At the PBEsol level, Hg3 Mg1 S4 (P3m1) (+4.5% [1-100]/[0001] shear strain) (remark: without LO-TO splitting) shows an ω_max(Γ) of 337 cm-1.
According to HSE06, Cd1 Se4 Zn3 (R3m) (biaxial ε∥ = -1.2%, (11-20) plane) has an a-axis length of 4.074 Å, a c lattice constant of 39.97 Å, a calculated density of 5.356 g/cm3, a mean nearest-neighbour distance of 2.470 Å, a shortest bond length from Cd to its first coordination sphere of 2.590 Å and a longest Cd–X distance (X = first-shell neighbor) of 2.626 Å.
At the PET-OMat-S (machine-learned potential) level, Pd3 Rh2 (I4/mmm) shows a single-crystal elastic constant C44 of 99.83 GPa, a polycrystalline Poisson's ratio ν (Hill average) of 0.329, a polycrystalline longitudinal elastic wave velocity vl of 4.896 km s⁻¹, a polycrystalline transverse sound velocity of 2.473 km s⁻¹ and a Debye temperature (elastic) of 336.4 K.
At the HSE06 level, CdGdNiGe2 (F222) shows a density of states within about 0.4 eV of the Fermi energy of 0.211 states/eV per atom, a DOS spin polarization near EF of 2.45 % and a maximum spin magnetic moment on a single atom of 7.154 Bohr magnetons.
At the LDA level, Au1 Nb1 Ti1 (P4/nmm) (+2.4% [100] uniaxial strain, lateral dimensions fixed) shows a theoretical band gap Eg of 0.0 eV.
At the r2SCAN level, AgGaTe2 (I-42d) (+1.5% biaxial strain in the (110) plane) shows a wavenumber of the lowest-lying optical phonon at the Brillouin zone centre (negative if imaginary) of 31.55 cm-1.
According to PET-MAD-S 1.6 (machine-learned potential), Cs3 F6 Rh1 (R-3) has a single-crystal elastic constant C44 of 15.62 GPa, a polycrystalline Poisson's ratio ν (Hill average) of 0.380, a polycrystalline longitudinal elastic wave velocity vl of 3.132 km s⁻¹, a polycrystalline transverse sound velocity of 1.376 km s⁻¹ and a Debye temperature (elastic) of 167.0 K.
According to r2SCAN, MoSi2-type Ti2Pd (I4/mmm) (biaxial ε∥ = +0.75%, (110) plane) has a theoretical band gap Eg of 0.0 eV.
At the r2SCAN+rVV10 level, PtPdSe4 (P21/c) (+4.5% biaxial strain in the (001) plane, other dimensions held) shows a mean nearest-neighbour distance of 2.462 Å, a shortest bond length from Pd to its first coordination sphere of 2.501 Å and a longest Pd–X distance (X = first-shell neighbor) of 2.511 Å.
At the SevenNet-0 (machine-learned potential) level, calcium indate (Fd-3m) (biaxial ε∥ = -3.6%, (001) plane) (remark: without LO-TO splitting) shows an ω_max(Γ) of 564 cm-1.
At the LDA level, C4 Hf1 Si1 Ti2 (P3m1) (biaxial ε∥ = +1.6%, (0001) plane) shows an atomic volume of 13 Å³ per atom.
At the r2SCAN+SOC level, Mo3 O12 W1 (Cm) (biaxial ε∥ = -1.2%, (001) plane) shows an atomic volume of 14 Å³ per atom.